According to LAK on r2SCAN geometries, a Ga atom (bonded to 4 O at 1.85 to 1.93 Å) in amorphous InGaZnO4 (cooled at 3 K/ps) (defect-free, quenched sample 2) (remark: such values missed their lab check; a learned potential made the glass) has a ⁷¹Ga quadrupolar coupling constant C_Q of 33.5 MHz.